Simulation summary

[r2SCAN+rVV10] Sr3Rh2Bi4 in C2/m: volume = 29 Å³/atom
[DFT (r2SCAN)] V₂NiGa in P4/mmm, No. 123: mean Bader basin volume (V) = 11.1 Å³, mean Bader basin volume (Ni) = 14.2 Å³, mean Bader basin volume (Ga) = 14.7 Å³
[DFT (r2SCAN)] TiFePt₂ in I4/mmm, No. 139 (remark: metallic, and in good metals electrons carry most of the heat): electronic thermal conductivity by Wiedemann Franz at 300 K (PBEsol) = 56 W/(m K), bulk over shear modulus = 2.04, longitudinal sound speed = 5.05 km/s, transverse sound speed = 2.75 km/s, mean sound speed = 3.07 km/s, Debye temperature = 375 K, minimum lattice thermal conductivity = 0.99 W/(m K)
[r2SCAN+rVV10] KNaIn₂Cl₈ in I4̄, No. 82: energy above hull = 38 meV/atom, cohesive energy = 3.18 eV/atom, density = 2.94 g/cm³
[r2SCAN + spin-orbit coupling] C₉H₁₉ClN₂O₂S₂Si in Pc, No. 7: r2SCAN gap with the coupling = 3.84 eV
[DFT (r2SCAN)] Cu₂Ti₅S₁₀ in P1̄, No. 2: mean Bader charge (Cu) = 0.67 e, mean Bader charge (Ti) = 1.78 e, mean Bader charge (S) = -1.03 e
[DFT (r2SCAN)] CaLaZn₁₀ in Pmmm, No. 47: resistivity times mean free path along worst axis = 23.2 ×10⁻¹⁶ Ω m²
[DFT (r2SCAN)] Mg₁₄GaSb in Amm2, No. 38: energy of formation = 0.0 eV/atom